{"compound": "atomic H adsorbed on Ru(0001) precovered with 10.1 H per nm²", "system": "1.59 nm² cell", "method": "rev-vdW-DF2", "remark": "this method missed its lab check on clean surfaces; the search may have missed a lower arrangement of the layer; the clean surface's cell may differ in width", "adsorption energy relative to that on the clean surface (positive = destabilized) [eV]": 0.08}
{"compound": "Al(CH3)3 adsorbed on Al-terminated θ-CuAl2(001) precovered with 1.6 dmap per nm²", "system": "1.83 nm² cell, dmap: 1-dimethylamino-2-propoxide", "method": "optB88-vdW//rev-vdW-DF2", "remark": "the same calculation in rev-vdW-DF2 missed its lab check on clean surfaces; the clean surface's cell may differ in width", "adsorption energy relative to that on the clean surface (positive = destabilized) [eV]": -0.10}
{"compound": "MoCl4 adsorbed on Mo(110) with a precoverage of 7.1 CH3 nm⁻²", "system": "1.12 nm² surface supercell", "method": "r2SCAN+rVV10//rev-vdW-DF2", "remark": "the same calculation in rev-vdW-DF2 missed its lab check on clean surfaces; an adsorbed state may be short-lived; it may split as it lands", "adsorption energy relative to that on the clean surface (positive = destabilized) [eV]": 3.49}
{"compound": "SiH3SiH2 adsorbed on the Si-terminated (111) face of CoSi2 after preadsorption of 6.3 CH2CHCH2 species per nm²", "system": "1.12 nm² surface supercell", "method": "optB88-vdW//rev-vdW-DF2", "remark": "the same calculation in rev-vdW-DF2 missed its lab check on clean surfaces; the surface itself rearranges; the layer rearranges into a higher form than its reference, and a lower one may exist; a bond is so stretched that an adsorbate may be little more than its pieces; the search may have missed a lower arrangement of the layer", "adsorption energy relative to that on the clean surface (positive = destabilized) [eV]": 1.66}
{"compound": "CH3OH adsorbed on Ir(211) precovered with 1.6 hfac per nm²", "system": "1.82 nm² cell, hfac: hexafluoroacetylacetonate", "method": "optB88-vdW//rev-vdW-DF2", "remark": "the same calculation in rev-vdW-DF2 missed its lab check on clean surfaces; the clean surface's cell may differ in width", "adsorption energy relative to that on the clean surface (positive = destabilized) [eV]": -0.40}
{"compound": "H2 on Rh(111) in the presence of preadsorbed EtCp (2.5 ligands/nm²)", "system": "1.57 nm² surface supercell", "method": "optB88-vdW//rev-vdW-DF2", "remark": "the same calculation in rev-vdW-DF2 missed its lab check on clean surfaces; an adsorbed state may be short-lived; it may split as it lands; the clean surface's cell may differ in width; it binds differently on the clean surface", "adsorption energy relative to that on the clean surface (positive = destabilized) [eV]": 0.32}
{"compound": "Ni(CO)4 on the Al/Ni-terminated (110) surface of NiAl at an initial CH3 coverage of 5.3 nm⁻²", "system": "0.94 nm² surface supercell", "method": "optB88-vdW//rev-vdW-DF2", "remark": "the same calculation in rev-vdW-DF2 missed its lab check on clean surfaces; the layer rearranges into a lower form than its reference; it binds differently on the clean surface", "adsorption energy relative to that on the clean surface (positive = destabilized) [eV]": -0.04}